Calculated properties

| Formula | Symmetry | measured | Theory | Theoretical band gap [eV] |
|---|---|---|---|---|
| monoclinic Ga₂MgI₈ | No. 12 | - | hybrid DFT (HSE06) | 2.8 |
| Zr5Ir3B | P63/mcm | - | DFT (r2SCAN) | 0.0 |
| rhombohedral caesium germanium iodide | No. 160 | band gap 1.63 eV | hybrid DFT (HSE06) | 1.4 |
| LaPd2B2C | I4/mmm | band gap 0 eV (LuNi2B2C type, a metal, no gap) | DFT (PBE) | 0.0 |